First-principles data

formula & symmetry & case & method & remark & result & lab value \\
\hline
Hf$_3$Si$_2$(100)/tetragonal ZrO$_2$(001) interface & - & - & r2SCAN+rVV10 with HSE06 band edges & this method failed a lab check: a barrier's change between two metals on one substrate & electron barrier 1.19 eV; hole barrier 4.50 eV & - \\
Li(110) deposited on NdCd(110), lattice match 3 & - & - & r2SCAN+rVV10 & - & work of separation 1.25 J/m²; shortest distance across 2.84 Å; contact potential -0.327 eV & - \\
Cs$_2$ZrCl$_6$(111) deposited on hexagonal ZnS(10-10) [4H polytype] & - & - & r2SCAN+rVV10 & - & work of separation 0.308 J/m²; shortest distance across 2.52 Å; interface dipole -1.62 eV & - \\
P42/nmc ZrO2(001) on I222 Ag2BaSnS4(001) & - & - & r2SCAN+rVV10 with HSE06 band edges & - & valence offset (film less substrate) -3.23 eV; conduction offset (film less substrate) 1.14 eV & - \\
SrHg(110)/SrF$_2$(110) interface, lattice match 2 & - & - & r2SCAN+rVV10 with HSE06 band edges & this method failed a lab check: a barrier's change between two metals on one substrate & electron barrier 1.16 eV; hole barrier 7.91 eV & - \\
SrGa$_2$Si$_2$O$_8$ & Pnma, no. 62 & - & an estimate of the branch point (r2SCAN) & - & height of the branch point above the valence-band top 3.37 eV & - \\
SrTiO$_3$(110)/rhombohedral LaAlO$_3$(10-14) & - & - & r2SCAN+rVV10 with HSE06 band edges & - & valence offset (film less substrate) 0.0499 eV; conduction offset (film less substrate) -1.86 eV & the interface of SrTiO3 with LaAlO3: valence band offset = 0.15 eV (LaAlO3's edge is the higher) \\
MnPt(001) deposited on SiS$_2$(010) & - & - & r2SCAN+rVV10 & - & shortest distance across 2.37 Å; interface dipole -0.609 eV & - \\
B$_6$As(10-11) deposited on cubic C(110) & - & - & r2SCAN+rVV10 & - & shortest distance across 1.66 Å & - \\
PbSe(100)/Li$_2$AgSb(100) & - & - & r2SCAN+rVV10 with HSE06 band edges & - & valence offset (film less substrate) -1.28 eV; conduction offset (film less substrate) -1.63 eV & - \\
Ca$_2$SnO$_4$(010) deposited on CaF$_2$(111) & - & - & r2SCAN+rVV10 & - & work of separation 1.04 J/m²; shortest distance across 2.13 Å; interface dipole 0.810 eV & - \\
AuZn(110)/InS(010) interface, lattice match 3 & - & - & r2SCAN+rVV10 with HSE06 band edges & this method failed a lab check: a barrier's change between two metals on one substrate & electron barrier 1.16 eV; hole barrier 0.731 eV & - \\
TaIr$_3$(110)/Sr$_3$Sn$_2$O$_7$(100) interface & - & - & r2SCAN+rVV10 with HSE06 band edges & this method failed a lab check: a barrier's change between two metals on one substrate & electron barrier 0.263 eV; hole barrier 3.87 eV & - \\
PtCoO$_2$(0001)/BaCu$_2$O$_2$(100) interface & - & - & r2SCAN+rVV10 with HSE06 band edges & this method failed a lab check: a barrier's change between two metals on one substrate & electron barrier 1.15 eV; hole barrier 1.44 eV & - \\
R-3m PtCoO2(11-20) on R-3m NaScO2(10-14), fit 4 & - & - & r2SCAN+rVV10 & - & shortest distance across 1.98 Å; interface dipole 1.72 eV & - \\
Fm-3m Ag(111) on Pbcn MgNb2O6(100) & - & - & r2SCAN+rVV10 with HSE06 band edges & this method failed a lab check: a barrier's change between two metals on one substrate & electron barrier 2.03 eV; hole barrier 3.16 eV & - \\
Cr$_2$O$_3$(0001)/Fe$_2$O$_3$(0001) & - & - & r2SCAN+rVV10 with HSE06 band edges & - & valence offset (film less substrate) 0.399 eV; conduction offset (film less substrate) 1.50 eV & - \\
ZnO$_2$H$_2$(101)/rhombohedral Al$_2$O$_3$(01-12), lattice match 2 & - & - & r2SCAN+rVV10 with HSE06 band edges & - & valence offset (film less substrate) -0.312 eV; conduction offset (film less substrate) -3.59 eV & - \\
I4/mmm Ba2ZnN2(001) on I-42d CuPN2(101) & - & - & r2SCAN+rVV10 & - & work of separation 1.85 J/m²; shortest distance across 1.83 Å; interface dipole -3.12 eV & - \\
Ba$_2$PdF$_6$(100) deposited on InP(110), lattice match 2 & - & - & r2SCAN+rVV10 & - & work of separation 0.880 J/m²; shortest distance across 2.20 Å; interface dipole -0.991 eV & - \\
AlAs0.375P0.625/Al0.375Ga0.625As0.8125P0.1875 on AlAs0.375P0.625(001) & - & - & HSE06 with spin–orbit coupling & - & electron barrier from the first layer into the second 0.387 eV; hole barrier from the first layer into the second -0.649 eV; calculated first layer's gap 2.08 eV; calculated second layer's gap 1.82 eV & - \\
MgZn4Se5 & I-4 & - & derived from HSE06 and from an estimate of the branch point (r2SCAN) & - & shifted height of the branch point above the conduction-band bottom -0.946 eV & - \\
OsSb$_2$(110) deposited on hexagonal MoTe$_2$(0001) & - & - & r2SCAN+rVV10 & - & work of separation 0.415 J/m²; shortest distance across 3.50 Å; interface dipole -0.0937 eV & - \\
Ga$_{0.375}$Al$_{0.625}$N/Ga$_{0.5}$Al$_{0.5}$N heterostructure, pseudomorphic on GaN(10−10) & - & - & HSE06 with spin–orbit coupling & this method failed a lab check: barrier for holes & hole barrier from the first layer into the second -0.170 eV & - \\
MoPt/HfO$_2$ stack & - & - & r2SCAN with HSE06 band edges & a learned potential made the glass; doubtful & hole barrier 3.62 eV & - \\
Mn$_4$FeCo$_3$ & Immm, no. 71 & (013) face & r2SCAN meta-GGA & - & surface energy 2.25 J/m2 & - \\
AlInP$_2$(100) [zincblende (110)]/K$_3$P(0001), lattice match 2 & - & - & r2SCAN+rVV10 with HSE06 band edges & - & valence offset (film less substrate) -0.869 eV; conduction offset (film less substrate) 0.445 eV & - \\
InSb(110) deposited on BaO(100) & - & - & r2SCAN+rVV10 & - & work of separation 0.497 J/m²; shortest distance across 2.14 Å; interface dipole 2.39 eV & - \\
PdGe(101) deposited on BP(110) & - & - & r2SCAN+rVV10 & this method failed a lab check: work of separation & work of separation 1.66 J/m² & - \\
ThTiGe$_3$ & P6$_3$/mmc, no. 194 & - & r2SCAN meta-GGA & - & density 8.35 g/cm³; energy above competing phases -16 meV/atom; cohesive energy 5.14 eV/atom; states at Fermi level 0.53 per eV per atom & - \\
Mo3Si on ZnSe(110) & - & - & r2SCAN with HSE06 band edges & this method failed a lab check: a barrier's change between two contacts on one III–V crystal; this method failed a lab check: a barrier's change between two nitrides or other such compounds on Si or Ge & electron barrier 1.08 eV; hole barrier 1.21 eV & - \\
Ag(100)/FeP$_2$(101) interface & - & - & r2SCAN+rVV10 with HSE06 band edges & this method failed a lab check: a barrier's change between two metals on one substrate & electron barrier 0.836 eV; hole barrier 0.778 eV & - \\